* strontium aluminum phosphide Sr3Al2P4 (C2/c), interstitial Al (Al_i): DD-RSH-CAM transition level above valence band (+3/+2) 1.33 eV, transition level below conduction band (+3/+2) 0.85 eV, transition level above valence band (+2/+1) 1.37 eV, transition level below conduction band (+2/+1) 0.80 eV, transition level above valence band (+1/0) 1.69 eV, transition level below conduction band (+1/0) 0.48 eV
* Ca2Ga1.5Al0.5O5 (Ima2), disordered solid solution: r²SCAN mixing energy 2.1 meV/atom, interaction parameter 0.051 eV per shared site, density 4.32 g/cm³, volume above Vegard's law 0.1 %
* Y2WO6 (yttrium oxytungstate) (P212121), (0 0 1) slab, O-terminated, with O beneath, from the bulk band edges: HSE ionization potential 8.91 eV
* sodium thallium fluoride NaTl2F3 (Immm): r²SCAN+rVV10 computed layer band gap 2.01 eV, computed layer band gap with spin-orbit coupling 1.83 eV